Simulation summary

According to rSCAN, ordered Ba1.5Sr0.5GeO3 in P-3m1, no. 164 ((10-10)-plane biaxial strain: -1%) (remark: doubtful) has an electron effective mass m* of 0.97 m0. According to DFT-r2SCAN, CaNb2O6 in Pbcn (remark: doubtful) has an electron effective mass m* of 5.88 m0. According to DFT (LDA), C13H11Br2N2Sb in Cm, no. 8 (+2% biaxial (001) strain at constant perpendicular cell length) (remark: doubtful) has an electron effective mass m* of 4.19 m0. At the BEEF-vdW level, Sb2STe2 in P2/m shows an electron effective mass m* of 0.19 m0. According to DFT (LDA), Ca3SeTe2 in P-3m1 (on the lattice of Ca3STe2) has an electron effective mass m* of 0.35 m0. According to HLE17, SrO2 in Pnma, no. 62 ((010)-plane biaxial strain: +1%) (remark: doubtful: the k-points may have missed a band edge, or a crossing of bands) has an electron effective mass m* of 1.40 m0. At the DFT-PBEsol level, Rb2SrSn2Se4 in C2/m, no. 12 shows an electron effective mass m* of 0.29 m0. According to mTASK, Pb2Hg2ZnTe5 in I-4m2, no. 119 has an electron effective mass m* of 0.33 m0. According to DFT-PBEsol, Rb2MnF5 in P4/mmm, no. 123 (lattice fixed to that of Cs2MnF5) (remark: doubtful: the gap is so narrow that the bands may be inverted) has an electron effective mass m* of 4.29 m0. At the DFT-HSE06 level, Al2GeS in I-42d (at 4 GPa) shows an electron effective mass m* of 0.30 m0. According to HSE06+D3, TlInCl6 in C2, no. 5 ((001)-plane biaxial strain: -3.6%) has an electron effective mass m* of 0.84 m0. At the DFT (LDA) level, SrHfSb2O8 in P-3m1, no. 164 shows an electron effective mass m* of 0.39 m0. According to DFT-r2SCAN, Ag2HfWO6 in R3, no. 146 has an electron effective mass m* of 1.26 m0. According to WC, Zr2PtNiSi2 in R3m, no. 160 has an electron effective mass m* of 1.43 m0. According to DFT (LDA), Sc2Si4O11 in P-1, no. 2 ([100] axis strained uniaxially by -1.6%) has an electron effective mass m* of 1.80 m0. At the HSE12 level, Ca2CrO3I in P4/nmm, no. 129 shows an electron effective mass m* of 2.19 m0. At the BEEF-vdW level, Cd3Pb2Se4Te in R3m, no. 160 (remark: doubtful: the gap is so narrow that the bands may be inverted) shows an electron effective mass m* of 0.20 m0. According to mBJ, Ga2S3 in I41md, no. 109 ([001] axis strained uniaxially by -2%) has an electron effective mass m* of 0.44 m0. At the DFT-HSE06 level, Sr2Sc2O5 in P4/mmm, no. 123 shows an electron effective mass m* of 0.75 m0. According to DFT-PBEsol, Mg3Al3Si2TaO14 in P321, no. 150 (remark: doubtful) has an electron effective mass m* of 2.87 m0. At the DFT-r2SCAN level, hexagonal CdTe (shear strain of +3.6% between the [11-20] and [1-100] directions) shows an electron effective mass m* of 0.09 m0. In the lab, unstrained CdTe (F-43m) shows an electron mass of 0.11 m_e (density-of-states). According to DFT-PBEsol, ordered Hf0.5Zr0.5GeO4 in Pm, no. 6 has an electron effective mass m* of 0.74 m0. At the DFT-PBEsol level, PbCd2SSe2 in Imm2, no. 44 shows an electron effective mass m* of 0.27 m0. At the DFT-r2SCAN level, BaAu2SnSeS3 in P1, no. 1 shows an electron effective mass m* of 0.41 m0.